Within HSE06, interstitial H near the interface of pseudomorphic Al0.5Ga0.5N on GaN(0001) (6.3 Å into the Al0.5Ga0.5N from interface 1, the Ga face, (0001), of GaN against Al0.5Ga0.5N, bonded to 1 Ga + 1 N at charge +1, bonded to 1 Al + 2 Ga at charge -1) (remark: one site in one model; one charge is only metastable; the H stays a proton, with its electrons on the stack's own atoms; its depth differs with its charge; this method missed its lab check) is found to have a +1/0 trap level above the GaN valence band edge of 3.78 eV, a thermodynamic transition level (+1/0), energy below the conduction band edge of GaN of -0.56 eV, a +1/0 trap level above the Al0.5Ga0.5N valence band edge of 4.00 eV and a thermodynamic transition level (+1/0), energy below the conduction band edge of Al0.5Ga0.5N of 0.15 eV.

A Hf atom (bonded to 4 Cl, and to O of the surface) of intact adsorbed HfCl4 on bare hexagonal La2O3(0001) (coverage 0.83 per nm²) was studied in HSE06 ΔSCF on r2SCAN+rVV10 geometries (remark: its lab check passed, but had no case like this; its calibration, in a metal, may not carry over; a little less sure, as it converged slowly; less sure for a transition metal in a compound), where its Hf 4f7/2 BE (vs. E_vac of the adsorbate-free surface, one-point calibration to experiment) equals 21.67 eV.

one Ta adatom at the A step of Ni(111), the step with a square microfacet was studied in transition-state theory on r2SCAN+rVV10 with RPBE's prefactor (remark: this method missed its lab check on barriers; the adatom is metastable, as it's lower once it enters or rearranges the surface), where its single-path rate of adatom descent at the step via the hopping mechanism at 25 °C equals 7e-09 s⁻¹, its single-path rate of adatom descent at the step via the hopping mechanism at 100 °C equals 9.2e-05 s⁻¹, its single-path rate of adatom descent at the step via the hopping mechanism at 250 °C equals 4.6 s⁻¹ and its single-path rate of adatom descent at the step via the hopping mechanism at 400 °C equals 1900 s⁻¹.

one Si atom on free-standing monolayer h-BN with a six-atom hole (one ring) was studied in r2SCAN+rVV10 (remark: not checked against measurements; roughly relaxed, and needn't be a minimum or a saddle), where its ΔE vs free atom at the neck of the widest channel equals -3.43 eV.

An O atom (bonded to 1 In and 2 Zn; 3.14 Å from the defect) at an O vacancy (charge +2; the missing O was bonded to 1 Ga and 3 Zn; nearest metals Zn at 2.2 Å, Ga at 2.2 Å, Zn at 2.2 Å, Zn at 2.6 Å and Ga at 3.2 Å) in amorphous multicomponent oxide with In, Ga and Zn cations in a mole ratio of 2:1:3 was studied in LAK on r2SCAN geometries (remark: such values missed their lab check; a learned potential made the glass; includes a lasting rearrangement of the glass), where its nuclear quadrupole coupling constant C_Q of ¹⁷O equals 4.09 MHz.

Zinc on the aluminum site paired with fluorine on the oxygen site in alpha-Al2O3 (charge -1, spin 1/2, about C1 symmetry, nucleus: Al with 5 O at 1.83 to 2.00 Å, 3.27 Å from the atom with the most spin) was studied in HSE06 (remark: this charge is never the stable one; the isotropic part lacks core polarization), where its ²⁷Al principal hyperfine constant Aii (smallest in magnitude) equals 383 MHz, its intermediate-magnitude principal value of the ²⁷Al hyperfine tensor equals 383 MHz and its principal ²⁷Al hyperfine coupling of largest magnitude equals 434 MHz.

One Kr atom in GeS2 in the amorphous state (at the bottleneck in one periodic cell, closest contact 3.22 Å between Kr of the gas and S of the glass, opening centred 1.94 Å from the nearest atom of the undisturbed structure) was studied in PBE0-D3(BJ) on r2SCAN+rVV10 geometries (remark: not checked against measurements; a learned potential made the glass), where its activation energy for permeation, from the gas phase to the top of the easiest path through the glass equals 0.94 eV and its bottleneck energy of the easiest diffusion path through the glass, relative to the most stable site equals 1.10 eV.

A Ga atom (bonded to 4 O; 3.54 Å from the defect) at interstitial H (charge -1; as H on metal; nearest metals In at 1.8 Å, In at 2.0 Å, Ga at 2.7 Å, Ga at 2.9 Å and Ga at 3.0 Å) in amorphous indium gallium oxide with an atomic In:Ga ratio of 1:2 was studied in HSE06 on r2SCAN geometries (remark: such values missed their lab check; a learned potential made the glass; usually not the lowest form at this charge), where its NQCC C_Q for Ga-71 equals 26.6 MHz.

the reaction of Ga(CH3)2F with HF to form Ga(CH3)F2 and CH4 in the gas phase was studied in CCSD(T)//ωB97X-D3(BJ), where its enthalpy change from reactants to products at 298 K equals -95.1 kJ mol⁻¹.

Within HSE06, magnesium on the hafnium site paired with magnesium on the hafnium site in ferroelectric orthorhombic HfO2 (charge -1, spin 1/2, about C1 symmetry, nucleus: O with 3 Hf at 2.12 to 2.21 Å and 1 Mg at 2.16 Å, 2.99 Å from the atom with the most spin) (remark: this charge is never the stable one; the electron may be partly the host's own) is found to have a smallest-magnitude principal value of the ¹⁷O hyperfine tensor of 0.37 MHz, a ¹⁷O principal hyperfine coupling constant (middle by magnitude) of 0.42 MHz, a ¹⁷O HFC principal value Aii (greatest in magnitude) of -10.4 MHz and a core contribution to the ¹⁷O Fermi contact term of 2.71 MHz.

A Zn atom (bonded to 4 O; to 5 O without the defect; 2.65 Å from the defect) at interstitial H (charge -1; as a hydroxyl; nearest metals Zn at 2.5 Å, Zn at 2.6 Å, Zn at 2.7 Å, Zn at 2.7 Å and Zn at 2.8 Å) in amorphous indium zinc oxide with an atomic In:Zn ratio of 1:3 was studied in r²SCAN (remark: such values missed their lab check; a learned potential made the glass; it may ionize in a larger cell; metals trap two of the electrons, and in HSE06 such forms are almost never as stable as charge +1; includes a lasting rearrangement of the glass), where its QCC C_Q for Zn-67 equals 19.3 MHz and its ηQ equals 0.89.

Within r2SCAN-D4//ωB97X-D3(BJ) (ωB97X-V for some structures), the product complex (PC) for the ligand exchange MoO(CH3)3Cl(g) + Al(CH3)3(g) → MoO(CH3)4(g) + Al(CH3)2Cl(g) (total electron spin 0) (remark: not checked against measurements) is found to have a 298 K enthalpy referenced to the isolated reactants of -114.9 kJ mol⁻¹.

Within HSE06, tantalum on the hafnium site paired with aluminum on the zirconium site in HfZrO4 (space group Pc, No. 7) (polar orthorhombic phase, Hf and Zr in alternate (001) planes, charge -1, spin 1/2, about C1 symmetry, nucleus: Ta with 7 O at 2.01 to 2.29 Å, part of the defect and with the most spin) (remark: transition-metal guests' couplings missed their lab check; much of the isotropic part may be the PAW potential's error; the PAW potential made test molecules' isotropic parts too large; the orbital term is left out, and may be large; the isotropic part lacks core polarization; in a test radical the isotropic part was over 25% off the all-electron value) is found to have a principal ¹⁸¹Ta HFCC (lowest in magnitude) of -355 MHz, an intermediate-magnitude principal value of the ¹⁸¹Ta hyperfine coupling tensor of -436 MHz and a ¹⁸¹Ta hyperfine tensor principal value of largest magnitude of -621 MHz.

antipolar o-HfO2 (Pbca) with 3.12% of cation sites occupied by Y and 3.12% by V (fully relaxed, single Hf30YVO64 SQS) was studied in r²SCAN (remark: not checked against measurements), where its calculated energy gap (counting any defect levels) equals 1.95 eV.

A neutral Se atom on P's site in GaP(110) clean surface (1.25 nm² surface cell) was studied in HSE06-D3(BJ)//r2SCAN+rVV10 (remark: r2SCAN+rVV10 missed its lab check; its electronic state is in doubt; may include the trapping of the dopant's carrier), where its segregation energy from the 6th layer to the outermost layer, negative when segregation is favoured equals -1.10 eV, its E(layer 2) − E(layer 6) equals -0.36 eV, its E_seg (layer 6 → layer 3), negative if favorable equals -0.36 eV and its energy change on moving the atom from the sixth to the fourth layer equals -0.25 eV.

The reaction AlMe3 → AlMe2* + Me* (dissociative adsorption) on GaAs(110) surface without adsorbates (1.35 nm² surface cell) was studied in r2SCAN+rVV10, where its d_Al-As (new bond, final state) equals 2.44 Å and its d_C-Ga (new bond, final state) equals 1.97 Å.

Within harmonic transition-state theory on r2SCAN+rVV10//rev-vdW-DF2, the surface reaction Rh(hfac)(CO)2* -> Rh(hfac)(CO)* + CO* over the (211) facet of Rh precovered with 5.6 Al per nm² (1.78 nm² cell, hfac: hexafluoroacetylacetonate) (remark: the same calculation in rev-vdW-DF2 missed its lab check on clean surfaces' barriers; the slab's lower magnetic state isn't used; may be too fast, as any rise to the separated fragments isn't counted) is found to have a log10 of the fraction of gas-phase collisions with the surface that lead to reaction at 300 °C of 0.0.

NO adsorbed on bare θ-TaN(0001), ending in Ta (coverage 1.12 per nm², reacted: split into N (on Ta) and O (on Ta), 1 N-O bond opened) was studied in vdW-DF2 (remark: the same calculation in r2SCAN+rVV10 missed its lab check; the surface is metastable, as it has a lower form; other products may be lower), where its reactive chemisorption energy, gas-phase reference (negative = exothermic) equals -8.76 eV.

an unsupported 6-cation-layer HfO2 (001) slab cleaved from the monoclinic P21/c phase (2×1, no adsorbates, 2 Sm_Hf + 1 V_O / 53 Å², dopants in the outermost cation layer) was studied in r2SCAN+rVV10 (remark: not checked against measurements; includes a lasting rearrangement of the host), where its mean Δ bond vector, doped vs undoped, in cation layer 1 from the dopant-side face equals 0.84 Å, its mean Δ bond vector, doped vs undoped, in cation layer 2 from the dopant-side face equals 0.22 Å, its mean Δ bond vector, doped vs undoped, in cation layer 3 from the dopant-side face equals 0.09 Å, its mean Δ bond vector, doped vs undoped, in cation layer 4 from the dopant-side face equals 0.04 Å, its mean Δ bond vector, doped vs undoped, in cation layer 5 from the dopant-side face equals 0.03 Å and its mean Δ bond vector, doped vs undoped, in cation layer 6 from the dopant-side face equals 0.02 Å.

Within harmonic transition-state theory on optB88-vdW//rev-vdW-DF2, the reaction Ru(tmm)(CO)3* → Ru(tmm)(CO)2* + CO* on Ru(10-15) precovered with 8.9 CO per nm² (1.69 nm² cell, tmm: trimethylenemethane) (remark: the same calculation in rev-vdW-DF2 missed its lab check on clean surfaces' barriers; may be too fast, as any rise to the separated fragments isn't counted) is found to have a common logarithm of the reaction probability per surface collision from the gas phase at 300 °C, layer blocking not included of 0.0.

TaC (space group Fm-3m) was studied in PBEsol + non-self-consistent spin-orbit coupling on rescaled r2SCAN geometries (remark: not checked against measurements), where its bulk ballistic conductance per unit area along [111] at room temperature equals 1.14 ×10¹⁵ S/m².

Within GGA-PBEsol, a perovskite cell of 8 SrZrO3 units with co-substitution of 1 Zr by Zn and 2 Sr by La (zero-stress geometry in P1, lowest-energy atomic arrangement found, axes chosen so that apc ≤ bpc ≤ cpc) (remark: not checked against measurements; the cell is polar, so this may be a frozen ferroelectric's response; includes local shifts around the defects) is found to have a P_ionic from formal oxidation states of 4.8 μC cm⁻².

Within r2SCAN+rVV10, a surface Si atom (bonded to 4 N; 0.5 Å below the adsorbate-free surface's top heavy atom) beside reacted CHF3 (split into CHF (on N) and 2 × F (on Si)) on bare (0001)-oriented β-Si3N4 surface (at a coverage of 0.67/nm²) (remark: the surface is metastable, as it has a lower form; other products may be lower) is found to have a length of the shortest silicon–nitrogen bond of 1.68 Å and a distance from Si to its farthest bonded N neighbor of 2.00 Å.

An H atom (of a hydroxyl; nearest O at 0.972 and 2.20 Å; its O has In at 2.12 Å (which has 6 O), Ga at 2.17 Å (6 O), In at 2.52 Å (4 O)) at interstitial H (charge -1; as a hydroxyl; nearest metals In at 2.5 Å, Ga at 2.7 Å, In at 2.8 Å, In at 2.8 Å and Ga at 2.9 Å) in amorphous In-Ga oxide (In:Ga = 2:1) was studied in r²SCAN (remark: such values missed their lab check, which had only other elements; a learned potential made the glass; it may ionize in a larger cell; metals trap two of the electrons, and in HSE06 such forms are almost never as stable as charge +1; includes a lasting rearrangement of the glass), where its ²H quadrupole coupling constant C_Q equals 0.280 MHz and its ηQ equals 0.03.